Calculations on heavily N-doped 4H-SiC (P6_3mc) with 2.08% substitution on the Si sublattice (1.0×10²¹ cm⁻³) (neutral dopant in a periodic supercell, hexagonal site with 4 C neighbors, undoped r2SCAN lattice parameters, 3m site symmetry, without SOC) with LAK on r2SCAN geometries (remark: not checked against measurements; another form is close in energy, and other methods may prefer it) yield a computed mean energy of the minority-spin N p level in the gap (above the valence band edge) of 2.45 eV, a computed bottom of the minority-spin N p level in the gap (above the valence band edge) of 2.42 eV, a computed top of the minority-spin N p level in the gap (above the valence band edge) of 2.49 eV, a filling of the minority-spin N p level in the gap of 0.0 % and a share on N of the minority-spin N p level in the gap of 28 %.